Calculated properties

Compound & Symmetry & System & Theory & Remark & Result \\
\hline
4H-SiC & P6$_3$mc & Pd substituting for Si, polytype 4H, site Si_h, q = +2, N$_{def}$ = 1E20 cm^-3, carrier scattering excluded, direction-averaged & HSE06 (partly with r2SCAN force constants) + T-matrix and Boltzmann transport & the same calculation in r2SCAN missed its lab check on dopants that give free carriers; from a small supercell, whose images affect the defect strongly & LTC at 300 K with the defect modelled solely by its mass difference ΔM 188 W/(m·K) \\
GaInZnO$_4$ & R3m & Sb substituting for Zn, ordered model, q = +2, 1 unpaired electron(s), no phonon–free-carrier scattering, 1×10²⁰ cm⁻³ defects, direction-averaged & HSE06 (partly with r2SCAN force constants) + T-matrix and Boltzmann transport & the same calculation in r2SCAN missed its lab check on dopants that give free carriers; the defect's scattering is probably a little low; leaves out scattering by the defect's spin or reorientation; the real, disordered material conducts heat much less well & lattice thermal conductivity at 300 K with defect scattering from force-constant changes only 13.1 W/(m·K) \\
monoclinic Ga$_2$O$_3$ & - & Sr substituting for Ga, q = -1 defects on Ga(oct) sites at 1E20/cm³, excl. free-carrier scattering, directional avg. & r2SCAN + T-matrix and Boltzmann transport & this method missed its lab check on dopants that give free carriers; the defect's scattering is probably a little low & phonon thermal conductivity at 300 K with mean free paths limited to 20 nm by boundary scattering 5.18 W/(m·K); phonon thermal conductivity at 300 K with mean free paths limited to 100 nm by boundary scattering 7.78 W/(m·K); phonon thermal conductivity at 300 K with mean free paths limited to 1000 nm by boundary scattering 11.3 W/(m·K) \\
wurtzite GaN & P6$_3$mc & interstitial As, +3 charge state, 1 × 10²⁰ defects per cm³, excluding scattering by free carriers, isotropic average & HSE06 (partly with r2SCAN force constants) + T-matrix and Boltzmann transport & the same calculation in r2SCAN missed its lab check on dopants that give free carriers; the defect's scattering is probably a little low & phonon thermal conductivity at 300 K with mean free paths limited to 20 nm by boundary scattering 12.9 W/(m·K); phonon thermal conductivity at 300 K with mean free paths limited to 100 nm by boundary scattering 23.3 W/(m·K); phonon thermal conductivity at 300 K with mean free paths limited to 1000 nm by boundary scattering 40.7 W/(m·K) \\
zincite (ZnO) & - & interstitial Fe, defect conc. 1E20/cm3, q = +2, 4 unpaired e⁻, directional avg., excl. free-carrier scattering & r2SCAN + T-matrix and Boltzmann transport & this method missed its lab check on dopants that give free carriers; the defect's scattering is probably a little low; leaves out scattering by the defect's spin or reorientation & phonon thermal conductivity at 300 K including only the defect's force-constant perturbation and not its mass 27.2 W/(m·K) \\
bixbyite In$_2$O$_3$ & - & interstitial Ni, charge state +4, free-carrier scattering neglected, defect concentration 1 × 10²⁰ cm⁻³ & HSE06 (partly with r2SCAN force constants) + T-matrix and Boltzmann transport & the same calculation in r2SCAN missed its lab check on dopants that give free carriers; the defect's scattering is probably a little low & phonon thermal conductivity at 300 K with mean free paths limited to 20 nm by boundary scattering 2.76 W/(m·K); phonon thermal conductivity at 300 K with mean free paths limited to 100 nm by boundary scattering 3.87 W/(m·K); phonon thermal conductivity at 300 K with mean free paths limited to 1000 nm by boundary scattering 5.95 W/(m·K) \\
wurtzite AlN & P6$_3$mc & interstitial Fe, net charge +3, 1 unpaired e⁻, 1E20 defects/cc, free-carrier scattering omitted & HSE06 (partly with r2SCAN force constants) + T-matrix and Boltzmann transport & the same calculation in r2SCAN missed its lab check on dopants that give free carriers; the defect's scattering is probably a little low; leaves out scattering by the defect's spin or reorientation & in-plane (⊥ c) lattice thermal conductivity at 300 K 156 W/(m·K); lattice thermal conductivity along the c axis at 300 K 143 W/(m·K) \\